Simulation summary

LaY2Pd9 (space group P4/mmm), neutral Pd vacancy (site 1 of 4), 24-atom cell | r²SCAN | avg. 1NN radial relaxation around the defect (+ outward, − inward): -0.001 Å | maximum displacement of a host atom from its unrelaxed position: 0.034 Å
tetragonal W5Mo(110) surface (space group No. 123), 8.9-Å-thick slab | HSE06 | calculated E_gap: 0.0 eV
orthorhombic InGaBSb3 (space group No. 44) | PBEsol | electronic density of states near the Fermi level (within about 0.2 eV): 0.089 states/eV per atom | G_H: 28.57 GPa | VRH-averaged elastic modulus E: 73.76 GPa | Poisson's ratio (Hill): 0.291 | empirically predicted hardness H_V: 4.314 GPa | longitudinal wave velocity of the polycrystalline aggregate: 4.062 km s⁻¹
monoclinic Lu2V3O8 (space group No. 12) | PBEsol | average volume per atom: 11 Å³ per atom
M-YTaO4 (space group C2/c), (110) surface, 4.7 Å film | r²SCAN | CBM depth below vacuum: 1.5 eV
ZrMoSi (space group Pnma) | BLYP | electronic density of states near the Fermi level (within about 0.4 eV): 0.489 states/eV per atom
orthorhombic Rb2KOCl (space group No. 63) | PBEsol | average volume per atom: 28 Å³ per atom
LaYAl2 (space group P4/mmm), (110) surface, 10.3 Å film | PET-MAD-S 1.6 (machine-learned potential) | E_surf: 1.0 J/m²
tetragonal Ta4Mn(110) surface (space group No. 87), 5.1-Å-thick slab | r²SCAN | mean distance to the closest neighbouring atom: 2.604 Å | height difference between the highest and lowest nuclei in the film: 3.516 Å | shortest interatomic distance d_min: 2.499 Å
trigonal ordered WS0.5SeTe0.5 (space group No. 156) | rev-vdW-DF2 | calculated widest band gap in the vicinity of the Fermi level: 0.634 eV | calculated energy of the lowest unoccupied state relative to the highest occupied state: 0.634 eV
orthorhombic Mo3ReS4Se4 (space group No. 44), neutral V_Mo (next to 3 S and 3 Se), simulation box of 24 atoms | r2SCAN+rVV10 | avg. 1NN radial relaxation around the defect (+ outward, − inward): 0.033 Å | maximum displacement of a host atom from its unrelaxed position: 0.431 Å
Sr6Y3CdAg5 (space group Cmmm), close pair | HSE06 (remark: doubtful: it includes the strain energy of another functional's geometry) | E(pair) − E(isolated defects): -0.021 eV
cubic ScRuNiZn(110) surface (space group No. 216), 4.3-Å-thick slab | HSE06 | workfunction: 3.4 eV
orthorhombic Ti3Mo2Si3 (space group No. 38) | PBEsol | electronic density of states near the Fermi level (within about 0.4 eV): 0.759 states/eV per atom
monoclinic Pb4SnS5(010) surface (space group No. 12), 6.2-Å-thick slab | LDA (remark: doubtful) | workfunction: 4.1 eV
hexagonal Ca2Mg3Ag (space group No. 194), Pb_Ag, 1 out of 6 | HSE06 | substitution energy E_sub: -0.6 eV